| Formula | System | Method | Remark | Result |
|---|---|---|---|---|
| H-terminated Si(100)-(2×1), one H per dimer atom | etch step (*Si)2Si(OH)2 + H2O(g) → (*Si)Si(OH)3 + *SiH (H2O breaking the Si-Si back bond; once the site has reacted with 1 H2O), 1.18 nm² cell | HSE06-D3(BJ)//r²SCAN+rVV10 | not checked against measurements | adsorption energy E_ads prior to reaction, with negative values for exothermic adsorption -0.47 eV; ΔE_rxn (separated reactants → product) -0.73 eV |
| otherwise hydrogen-covered germanium (001)-(2×1) surface | reaction Ge2H6(g) → GeH3* + GeH3* (dissociative adsorption; GeH3 goes to the Ge atom and GeH3 to the Si atom) at the two atoms of one dimer (bare Ge and bare Si), 2.56 nm² cell | HSE06-D3(BJ)//r²SCAN+rVV10 | not checked against measurements | E_ads of the unreacted molecule (negative = bound) -0.79 eV; energy of the product at the best site found, relative to the separated reactants -2.56 eV |
| amorphous SiO2 with 4.1 OH groups per square nanometer | reaction O-H* + SiMe3(NHSiMe3) → O-SiMe3* + SiMe3(NH2) (first ligand exchange), 1.45 nm² cell | rev-vdW-DF2//r²SCAN+rVV10 | not checked against measurements; one patch of a glass that a learned potential made | E_ads of the unreacted molecule (negative = bound) -1.06 eV; reaction energy after desorption of the gaseous product, relative to the separated reactants -0.76 eV; reaction energy ΔE, separated reactants → separated products, at the most favorable site found -0.81 eV; pre-desorption reaction energy, from separated reactants to adsorbed products -1.34 eV; ΔE_des of the gaseous product 0.58 eV |
| Ge(100)-(2×1):H, one H per surface dimer atom | reaction Ge-H* + WF6 → Ge-WF5* + HF (ligand exchange on a hydrogen-ended surface), 1.28 nm² cell | rev-vdW-DF2//r²SCAN+rVV10 | not checked against measurements | E_ads of the unreacted molecule (negative = bound) -0.30 eV; reaction energy after desorption of the gaseous product, relative to the separated reactants 0.82 eV; pre-desorption reaction energy, from separated reactants to adsorbed products 0.68 eV; ΔE_des of the gaseous product 0.14 eV |
| clean InP(001)-2×4 with mixed dimers | reaction CBr4(g) → CBr3* + Br* (dissociative adsorption; CBr3 goes to the In atom and Br to the P atom) at the two atoms of one dimer (bare In and bare P), 2.77 nm² cell | RPBE//r²SCAN+rVV10 | not checked against measurements | E_ads of the unreacted molecule (negative = bound) -0.05 eV; reaction energy ΔE, separated reactants → product -0.54 eV; energy of the product at the best site found, relative to the separated reactants -1.63 eV |
| β-Si3N4(0001) slab capped with 6.0 OH/nm² and 6.0 NH/nm² | etch step (*N)2(*NH)SiF + HCl(g) → (*N)(*NH)SiClF + *NH (HCl breaking the Si-N back bond (to *N)), 1.50 nm² cell | RPBE//r²SCAN+rVV10 | not checked against measurements; the surface is metastable, as it has a lower form | adsorption energy ΔE_ads of the unreacted species (more negative = more strongly bound) 0.03 eV; ΔE (separated reactants → product) 1.71 eV; product energy relative to the separated reactants at the best site found 0.97 eV |
| hydroxylated anatase TiO2(001), with 4.7 terminal OH per nm² | etch step HBr(g) → Br (on 1 Ti) + H (on 1 O) (HBr splitting its H-Br bond, starting over Ti and O), 1.28 nm² cell | RPBE//r²SCAN+rVV10 | not checked against measurements | adsorption energy E_ads prior to reaction, with negative values for exothermic adsorption 0.11 eV; ΔE_rxn (separated reactants → product) 0.18 eV |
| clean GaAs(110) | reaction CBr4(g) → CBr3* + Br* (dissociative adsorption; CBr3 goes to the As atom and Br to the Ga atom) at two bonded surface atoms (bare Ga and bare As), 1.35 nm² cell | rev-vdW-DF2//r²SCAN+rVV10 | not checked against measurements | E_ads of the unreacted molecule (negative = bound) -0.55 eV; reaction energy ΔE, separated reactants → product -2.10 eV |
| clean Si(001)-2x1, one subsurface Sb just under the site | reaction AsH3(g) → AsH2* + H* (dissociative adsorption) at the two atoms of one dimer (bare Si and bare Si), 2.36 nm² cell | RPBE//r²SCAN+rVV10 | not checked against measurements; its electronic state is in doubt | E_ads of the unreacted molecule (negative = bound) -0.40 eV |
| H-covered 4H-SiC(0001) | reaction H(g) + H* → H2(g) (abstraction by a radical) at a surface Si atom, 0.98 nm² cell | HSE06-D3(BJ)//r²SCAN+rVV10 | not checked against measurements | E_ads of the unreacted molecule (negative = bound) -0.01 eV; reaction energy after desorption of the gaseous product, relative to the separated reactants -0.58 eV; pre-desorption reaction energy, from separated reactants to adsorbed products -0.64 eV; ΔE_des of the gaseous product 0.05 eV |
| bare amorphous Al2O3 | etch step HBr(g) → Br (on 1 Al) + H (on 1 O) (HBr splitting its H-Br bond, starting over Al and O), 1.11 nm² cell | rev-vdW-DF2//r²SCAN+rVV10 | not checked against measurements; one patch of a glass that a learned potential made | adsorption energy ΔE_ads of the unreacted species (more negative = more strongly bound) -0.55 eV; ΔE (separated reactants → product) -2.20 eV |
| a-HfO2 surface, OH coverage 6.7 nm⁻² | etch step HF(g) → F (on 1 Hf) + H (on 1 O) (HF splitting its H-F bond, starting over Hf and O), 1.19 nm² cell | r²SCAN+rVV10 | not checked against measurements; one patch of a glass that a learned potential made | adsorption energy E_ads prior to reaction, with negative values for exothermic adsorption -0.88 eV; ΔE_rxn (separated reactants → product) -1.10 eV |
| hydroxylated monoclinic ZrO2(-111) with 4.5 bridging OH/nm² | reaction (O)2Zr(NEtMe)2* + H2O → (O)2Zr(NEtMe)(OH)* + HNEtMe (co-reactant's ligand exchange; following O-H* + Zr(NEtMe)4 → O-Zr(NEtMe)3* + HNEtMe and then O-H* + O-Zr(NEtMe)3* → (O)2Zr(NEtMe)2* + HNEtMe; the grafted Zr is bonded to four O of the surface), 1.33 nm² cell | ωB97M-V//r²SCAN+rVV10 | not checked against measurements; the reference surface relaxed to a lower form | E_ads of the unreacted molecule (negative = bound) -1.42 eV; reaction energy after desorption of the gaseous product, relative to the separated reactants 0.74 eV; reaction energy ΔE, separated reactants → separated products, at the most favorable site found -0.43 eV; pre-desorption reaction energy, from separated reactants to adsorbed products -1.29 eV; ΔE_des of the gaseous product 2.03 eV |
| fluorinated (10-10) facet of wurtzite-phase ZnO carrying 11.9 F per square nanometre | ligand transfer F* + Si(CH3)3(NMe2) → NMe2* + SiF(CH3)3, which hands NMe2 to a top Zn atom (originally bonded to 4 F and 1 O), 1.34 nm² cell | rev-vdW-DF2//r²SCAN+rVV10 | not checked against measurements; the surface is metastable, as it has a lower form | adsorption energy E_ads prior to reaction, with negative values for exothermic adsorption -1.45 eV; ΔEr from isolated reactants to desorbed products -1.05 eV; energy change of reaction at infinite separation of reactants and products, using the lowest-energy form of the surface found -1.04 eV |
| H-terminated Si(001)-(2×1) with one subsurface P atom directly below the reaction site | reaction SiH4(g) + H* → SiH3* + H2(g) (exchange with a surface group; the molecule's Si atom gives one of its own H atoms to the leaving group, and takes the surface's) at a surface Si atom, 2.36 nm² cell | RPBE//r²SCAN+rVV10 | not checked against measurements | E_ads of the unreacted molecule (negative = bound) 0.18 eV; reaction energy after desorption of the gaseous product, relative to the separated reactants 0.07 eV; pre-desorption reaction energy, from separated reactants to adsorbed products 0.08 eV; ΔE_des of the gaseous product 0.00 eV |